First-principles data

one Li atom on free-standing pristine monolayer h-BN, at 2% biaxial tension, where it lands, in a periodic sheet of 72 atoms
functional: r2SCAN+rVV10
E_HOMO vs. vacuum level on the side with the atom: -2.93 eV
ε_LUMO relative to E_vac on the atom's side: -1.73 eV

lone Au atom on a substrate-free h-BN monolayer having a single vacancy at an N site, binding site reached from above, in-plane periodic sheet, 71 atoms per cell excluding the adatom
functional: r2SCAN+rVV10
E_HOMO vs. vacuum level on the side with the atom: -4.68 eV
ε_LUMO relative to E_vac on the atom's side: -2.06 eV

one Ru atom on free-standing monolayer 1H-MoS2 with two S vacancies, one in each face and as close as they can be, at 4% biaxial tension, where it lands, in a periodic sheet of 79 atoms
functional: HSE06+rVV10 on r2SCAN+rVV10 geometries
E_HOMO vs. vacuum level on the side with the atom: -6.08 eV
ε_LUMO relative to E_vac on the atom's side: -5.13 eV

isolated Zr atom on free-standing monolayer 1H-MoS2 containing a tilt grain boundary of misorientation angle 21.8° made of 5- and 7-membered rings with S-S homoelemental bonds, relaxed adsorbed position, 120 atoms per periodic cell of the sheet
functional: r2SCAN+rVV10
remark: the cell has a second, opposite boundary
E_HOMO vs. vacuum level on the side with the atom: -5.10 eV
ε_LUMO relative to E_vac on the atom's side: -4.98 eV

one Cs atom on a free-standing pristine MoTe2 monolayer with the trigonal prismatic 1H structure, relaxed adsorbed position, 63 atoms per periodic cell of the sheet
functional: r2SCAN+rVV10
remark: the spin state depends on the k-mesh
E_HOMO vs. vacuum level on the side with the atom: -2.77 eV
ε_LUMO relative to E_vac on the atom's side: -2.64 eV

one Mo atom on a free-standing pristine WSe2 monolayer with the trigonal prismatic 1H structure, relaxed adsorbed position, 81 atoms per periodic cell of the sheet
functional: r2SCAN+rVV10
E_HOMO vs. vacuum level on the side with the atom: -4.30 eV
ε_LUMO relative to E_vac on the atom's side: -3.68 eV

one Cd atom on a free-standing pristine WSe2 monolayer with the trigonal prismatic 1H structure, relaxed adsorbed position, 81 atoms per periodic cell of the sheet
functional: r2SCAN+rVV10
E_HOMO vs. vacuum level on the side with the atom: -5.38 eV
ε_LUMO relative to E_vac on the atom's side: -3.68 eV

Bi adatom on free-standing 1L 1H-WSe2 with one V_W point defect, binding site reached from above, in-plane periodic sheet, 80 atoms per cell excluding the adatom
functional: r2SCAN+rVV10
E_HOMO vs. vacuum level on the side with the atom: -4.62 eV
ε_LUMO relative to E_vac on the atom's side: -4.12 eV